When Znᵢ⁰ in Hg₂ZnTeS₂ (space group No. 8) (30 atoms/cell) is calculated with DFT (PBE), the calculated HOMO-LUMO gap is 0.158 eV.